DFT results

We ran r²SCAN on HSE06 geometries on a vacancy of Al in alpha-Al2O3 (R-3c) (charge -2, spin 1/2, about C1 symmetry, nucleus: Al with 6 O at 1.84 to 1.99 Å, 1.99 Å from the atom with the most spin) and found that its quadrupole coupling eQVzz/h of ²⁷Al is 3.95 MHz and its net spin on the atom (in its Voronoi cell) is -0.006 electrons. When the point defect Bi_Mg in MgO (defect charge +1, carrier-phonon scattering not included) is calculated with r²SCAN + T-matrix and Boltzmann transport (remark: this method missed its lab check on dopants that give free carriers; the defect's scattering is probably a little low), the threshold defect concentration (lowering the lattice thermal conductivity at 300 K by 10%) is 1.2e+19 cm⁻³ and the threshold defect concentration (lowering the lattice thermal conductivity at 300 K by 50%) is 1.7e+20 cm⁻³. We ran r²SCAN+rVV10 on the short-circuited ZrB2(0001)/Pca2_1-ZrO2(001)/ZrB2(0001) heterostructure with each electrode terminated by its B plane (8 cation planes thick, AlB2-type ZrB2 strained to fit the film, abrupt single-domain model, polarization counted from cubic fluorite, at the interface that the polarization points away from) (remark: not checked against measurements) and found that its areal density of contacts from the film's O to the electrode's B is 15.0 per nm², its shortest length of contacts from the film's O to the electrode's B is 1.48 Å, its mean length of contacts from the film's O to the electrode's B is 1.52 Å, its areal density of contacts from the film's Zr to the electrode's B is 25.0 per nm², its shortest length of contacts from the film's Zr to the electrode's B is 2.44 Å and its mean length of contacts from the film's Zr to the electrode's B is 2.82 Å. We ran r²SCAN + transition-state theory with a kT/h prefactor on a regular Si-O bond near the interface of SiO2 on Si0.5Ge0.5(001) strained to Si (0.6 Å into the Si0.5Ge0.5 from interface 1, total charge 0, reaction: Si-O + H2 → Si-H + H-O) (remark: one path at one site in one model; the reactants have a lower arrangement; not checked against measurements) and found that its log10 of the zero-point-corrected forward rate per second (at 125 °C) is -16.5 and its log10 of the zero-point-corrected forward rate per second (at 400 °C) is -4.2. When the 4H polytype of LaGaO3 (relaxed to zero stress) is calculated with HSE06 on r²SCAN+rVV10 geometries (remark: not checked against measurements; the 4H hexagonal cell's phonons weren't tested), the energy relative to the perovskite phase is 406.2 meV per formula unit. When the reaction Hf* + 4 F* + 3 SiI4(g) → Hf vacancy + HfFI3(g) + 3 SiFI3(g) at a top Hf atom (originally bonded to 5 F and 1 O) on F-covered amorphous HfO2 (6.7 F atoms/nm²) (cell area 1.19 nm²) is calculated with ωB97M-V//r²SCAN+rVV10 (remark: r2SCAN+rVV10 missed its lab check on which materials etch; one patch of a glass that a learned potential made; the surface is metastable, as it has a lower form), the overall reaction energy per atom removed is 3.78 eV. When the point defect Al_i in Al2La (Fd-3m) is calculated with PBEsol + transition-state theory with r²SCAN vibrations (remark: the same calculation in r2SCAN missed its lab check on diffusion in compounds; the barrier is too low for transition-state theory), the log10 of the defect's own diffusion coefficient in cm²/s at 300 °C is -4.0. When Hf(N(CH3)2)N adsorbed on Hf/N-terminated HfN(100) is calculated with rev-vdW-DF2 (remark: the program warned about an electronic state), the shortest bond from adsorbate Hf to surface N is 2.13 Å, the shortest bond from adsorbate Hf to surface Hf is 3.00 Å, the shortest bond from adsorbate N to surface Hf is 2.01 Å, the longest Hf-N bond length within the adsorbate is 2.21 Å and the C-N bond length within the adsorbate is 1.47 Å.